DFT results

Crystal & System & Functional & Remark & Result \\
\hline
clean (1̄11) surface of monoclinic HfO₂ & one impact of a neutral 25 eV Br atom, incidence: normal, impact parameters: 0.80 Å (O, 1.2 Å deep) and 1.59 Å (Hf, 1.2 Å deep), slab temperature: 0 K, depth origin: topmost host atom, positive downward & r2SCAN molecular dynamics & one trajectory, not a mean & kinetic energy of the target slab 46.7 fs into the simulation 5.06 eV; kinetic energy of the target slab 58.6 fs into the simulation 10.77 eV; kinetic energy of the target slab 123.7 fs into the simulation 6.32 eV; kinetic energy of the target slab 192.7 fs into the simulation 8.43 eV; kinetic energy of the target slab 279.2 fs into the simulation 10.47 eV; kinetic energy of the target slab 362.5 fs into the simulation 8.53 eV \\
bare amorphous InGaZnO4 & one impact of a neutral 25 eV Cl atom, incident along the normal, on a line that passes 0.86 Å from O 2.0 Å below the top and 1.02 Å from Zn 2.0 Å below the top, slab at 0 K, depths below the host's highest atom, negative above it & r2SCAN molecular dynamics & one trajectory, not a mean; a learned potential made the glass & kinetic energy of the target slab 32.7 fs into the simulation 14.00 eV; kinetic energy of the target slab 49.4 fs into the simulation 16.72 eV; kinetic energy of the target slab 101.9 fs into the simulation 10.33 eV; kinetic energy of the target slab 143.1 fs into the simulation 9.36 eV; kinetic energy of the target slab 185.1 fs into the simulation 8.02 eV; kinetic energy of the target slab 269.7 fs into the simulation 8.34 eV \\
bare W(100) & one impact of a neutral 25 eV He atom, incident along the normal, on a line that passes 1.16 Å from W at the top and 1.63 Å from W at the top, slab at 0 K, depths below the host's highest atom, negative above it & r2SCAN molecular dynamics & one trajectory, not a mean & kinetic energy of the target slab 400 fs into the simulation 6.63 eV \\
structurally rearranged amorphous Si₃N₄ surface bearing NH₂ and NH groups & one impact of a neutral 5 eV O atom, incidence: normal, impact parameters: 1.12 Å (N, 4.2 Å deep) and 0.41 Å (Si, 5.2 Å deep), slab temperature: 0 K, depth origin: topmost host atom, positive downward & r2SCAN molecular dynamics & the total energy wasn't well conserved; one trajectory, not a mean; a learned potential made the glass & kinetic energy of the target slab 266.9 fs into the simulation 2.08 eV \\
amorphous SiO2 with 4.1 Si-CH3 per nm² & one impact of a neutral 50 eV Ar atom, incident along the normal, on a line that passes 0.98 Å from H 1.2 Å above the top and 1.54 Å from H 1.4 Å above the top, slab at 0 K, depths below the host's highest atom, negative above it & r2SCAN molecular dynamics & the total energy wasn't well conserved; one trajectory, not a mean; a learned potential made the glass & kinetic energy of the target slab 27.8 fs into the simulation 10.79 eV; kinetic energy of the target slab 33 fs into the simulation 13.75 eV; kinetic energy of the target slab 60.3 fs into the simulation 12.06 eV; kinetic energy of the target slab 103.3 fs into the simulation 19.34 eV; kinetic energy of the target slab 187.6 fs into the simulation 17.73 eV; kinetic energy of the target slab 269.8 fs into the simulation 15.23 eV \\
substrate-free graphene & one impact of a neutral 50 eV Ar atom, normal incidence, aimed 0.1 Å from the center of the widest gap in the top layer, impact parameters 1.32 and 1.36 Å to two top-layer C atoms, slab temperature 0 K, depth measured from the topmost host atom (negative above it) & r2SCAN molecular dynamics & one trajectory, not a mean & kinetic energy of the target slab 0.8 fs into the simulation 0.00 eV; kinetic energy of the target slab 5 fs into the simulation 0.00 eV; kinetic energy of the target slab 9.3 fs into the simulation 0.06 eV; kinetic energy of the target slab 13.8 fs into the simulation 1.40 eV; kinetic energy of the target slab 16 fs into the simulation 3.49 eV; kinetic energy of the target slab 21.4 fs into the simulation 11.25 eV \\
bare Mo(110) & one impact of a neutral 75 eV Ar atom, incident along the normal, aimed at a point 0.1 Å from the highest Mo atom, on a line that passes 0.10 Å from Mo at the top and 1.47 Å from Mo 2.1 Å below the top, slab at 0 K, depths below the host's highest atom, negative above it & r2SCAN molecular dynamics & one trajectory, not a mean & kinetic energy of the target slab 22.6 fs into the simulation 53.15 eV; kinetic energy of the target slab 30.3 fs into the simulation 45.77 eV; kinetic energy of the target slab 37.5 fs into the simulation 40.12 eV; kinetic energy of the target slab 44.8 fs into the simulation 42.95 eV; kinetic energy of the target slab 52.1 fs into the simulation 36.51 eV; kinetic energy of the target slab 95.5 fs into the simulation 22.44 eV \\
WSe₂ (monolayer) & one impact of a neutral 25 eV Ar atom, polar angle 0°, impact parameter 0.51 Å relative to the outermost Se and 1.48 Å relative to W 1.7 Å below the top, 0 K, depth referenced to the highest host atom (negative above) & r2SCAN molecular dynamics & one trajectory, not a mean & kinetic energy of the target slab 42.4 fs into the simulation 8.04 eV; kinetic energy of the target slab 54.7 fs into the simulation 7.52 eV; kinetic energy of the target slab 66.8 fs into the simulation 11.07 eV; kinetic energy of the target slab 78.3 fs into the simulation 11.38 eV; kinetic energy of the target slab 89.5 fs into the simulation 10.01 eV; kinetic energy of the target slab 100.7 fs into the simulation 8.13 eV \\
Si(111):CH₃ (1 ML, atop every top Si) & one impact of a neutral 25 eV Ar atom, normal impact, aimed 0.1 Å from the top Si atom, perpendicular distances of the path 0.96 Å to H 2.3 Å above the top and 0.99 Å to H 2.3 Å above the top, slab temperature 0 K, depth zero at the host's highest atom, positive into the slab, negative above & r2SCAN molecular dynamics & one trajectory, not a mean & kinetic energy of the target slab 112.8 fs into the simulation 7.41 eV; kinetic energy of the target slab 153.6 fs into the simulation 4.61 eV; kinetic energy of the target slab 194.1 fs into the simulation 3.92 eV; kinetic energy of the target slab 234.5 fs into the simulation 3.58 eV; kinetic energy of the target slab 275.1 fs into the simulation 4.97 eV; kinetic energy of the target slab 315.1 fs into the simulation 5.04 eV \\
clean Cu(111) & one impact of a neutral 75 eV Ar atom, θ_i = 0° from the normal, aim point 0.1 Å off the topmost Cu, impact parameter b = 0.10 Å (top Cu) and 1.36 Å (Cu, 2.1 Å deep), T_slab = 0 K, depth = 0 at the topmost host atom, positive downward & r2SCAN molecular dynamics & the pseudopotentials make the closest collision's repulsion too high; one trajectory, not a mean & kinetic energy of the target slab 500.9 fs into the simulation 7.78 eV \\
bare a-Al₂O₃ surface & one impact of a neutral 25 eV Ar atom, normal impact, 0.1 Å off the highest Al site, straight-line path 0.10 Å from an Al 0.5 Å beneath the top and 1.69 Å from an O at the top, slab temperature 0 K, depth zero at the host's top atom, positive beneath and negative above it & r2SCAN molecular dynamics & one trajectory, not a mean; a learned potential made the glass & kinetic energy of the target slab 56 fs into the simulation 12.61 eV; kinetic energy of the target slab 81.4 fs into the simulation 10.92 eV; kinetic energy of the target slab 106.4 fs into the simulation 9.50 eV; kinetic energy of the target slab 131.2 fs into the simulation 8.86 eV; kinetic energy of the target slab 174.1 fs into the simulation 8.95 eV \\